Simulation summary

C4H7NO4 (space group #4) by r2SCAN+rVV10 -> occupation n_2p per N atom 4.0, nitrogen 2p band centre (filled states only, valence band top at zero) -6.82 eV
ZnNiCaGe2 (space group #119) by r²SCAN -> occupation n_4p per Ge atom 3.6, Ge 4p-band center vs. E_F (occupied states) -3.17 eV
PuAgCa2O6 (space group #12) by r2SCAN+U -> occupation n_2p per O atom 4.8, oxygen 2p band centre (filled states only, valence band top at zero) -3.37 eV
Y2FePdC (space group P4/mmm) by r²SCAN -> occupation n_2p per C atom 3.5, C 2p-band center vs. E_F (occupied states) -2.97 eV